Hf2PtP2 in P63/mmc; r2SCAN; unscreened plasma energy of free electrons: 2.83 eV; least unscreened plasma energy over polarisations: 2.64 eV; lowest plasmon: 19.70 eV; sunlight absorbed by an opaque piece: 47 %; daylight through a 10 nm film: 23 %; width of hyperbolic range: 0.00 eV